compound & system & method & remark & result \\
\hline
TiO$_{2}$ (anatase, 16 f.u.) with Zn on 1 of the Ti sites and F on 2 of the O sites & energetically most favorable arrangement found, stress-free cell (P-4m2) & r²SCAN+rVV10 & not checked against measurements & Zn-site ECoN 5.5; max. Zn displacement from ideal site 0.00 Å; max. O displacement from ideal site 0.12 Å; max. F displacement from ideal site 0.25 Å \\
wurtzite-type ZnO with cobalt substituted on 16.7% of the cation sites & relaxed lattice parameters and positions (zero stress), one Zn$_{40}$Co$_{8}$O$_{48}$ SQS, no configurational averaging & r²SCAN+rVV10 & - & effective coordination of Zn atoms 4.0; mean interatomic distance from Zn to its bonded neighbors 1.966 Å; effective coordination of Co atoms 4.0; mean interatomic distance from Co to its bonded neighbors 1.970 Å; effective coordination of O atoms 4.0; mean interatomic distance from O to its bonded neighbors 1.967 Å \\
(Zn, Mo) co-doped monoclinic ZrO$_{2}$ (P21/c) with 6.25% Zn and 6.25% Mo on the cation sites & relaxed lattice parameters and positions (zero stress), one Zr$_{28}$Zn$_{2}$Mo$_{2}$O$_{64}$ SQS, no configurational averaging & r²SCAN+rVV10 & - & effective coordination of Zn atoms 4.8; mean interatomic distance from Zn to its bonded neighbors 2.067 Å; effective coordination of Zr atoms 6.6; mean interatomic distance from Zr to its bonded neighbors 2.137 Å; effective coordination of Mo atoms 6.0; mean interatomic distance from Mo to its bonded neighbors 1.952 Å \\
Na-In co-doped wurtzite ZnO with 16.7% Na and 16.7% In on the cation sites & relaxed lattice parameters and positions (zero stress), one Zn$_{32}$Na$_{8}$In$_{8}$O$_{48}$ SQS, no configurational averaging & r²SCAN+rVV10 & - & effective coordination of Zn atoms 3.9; mean interatomic distance from Zn to its bonded neighbors 1.969 Å; effective coordination of Na atoms 4.0; mean interatomic distance from Na to its bonded neighbors 2.212 Å; effective coordination of In atoms 4.0; mean interatomic distance from In to its bonded neighbors 2.069 Å \\
polar orthorhombic (Pca21) ZrO$_{2}$ with Zn on 6.25% of the cation sites and W on 6.25% of the cation sites & relaxed lattice parameters and positions (zero stress), one Zr$_{28}$Zn$_{2}$W$_{2}$O$_{64}$ SQS, no configurational averaging & r²SCAN+rVV10 & - & effective coordination of Zn atoms 5.5; mean interatomic distance from Zn to its bonded neighbors 2.121 Å; effective coordination of Zr atoms 6.6; mean interatomic distance from Zr to its bonded neighbors 2.139 Å; effective coordination of W atoms 6.3; mean interatomic distance from W to its bonded neighbors 1.965 Å \\
flat-constrained layered hexagonal Zn$_{0.67}$Mg$_{0.33}$O with 8.33% S substitution on the anion sublattice & relaxed lattice parameters and positions (zero stress), one Zn$_{32}$Mg$_{16}$O$_{44}$S$_{4}$ SQS, no configurational averaging & r²SCAN+rVV10 & - & effective coordination of Zn atoms 4.1; mean interatomic distance from Zn to its bonded neighbors 2.039 Å; effective coordination of Mg atoms 4.6; mean interatomic distance from Mg to its bonded neighbors 2.034 Å; effective coordination of S atoms 4.9; mean interatomic distance from S to its bonded neighbors 2.278 Å \\